With DD-r2SCAN, we obtain for the Li_Ga–B_Ga complex in GaN (spin state with total moment 1 μB for defect charge +1 and 0 μB for defect charge 0, metastable form of the defect at charge +1) (remark: the same atoms are lower as another defect; such values missed their lab check) an effective phonon energy (charge +1, along the +1/0 configuration coordinate) of 36 meV, a relaxation energy (charge 0, from the geometry of charge +1) of 0.82 eV, a Huang Rhys factor (charge 0, from the geometry of charge +1) of 17, an effective phonon energy (charge 0, along the +1/0 configuration coordinate) of 44 meV and an emission width at 0 K (electron capture at charge +1) of 0.48 eV.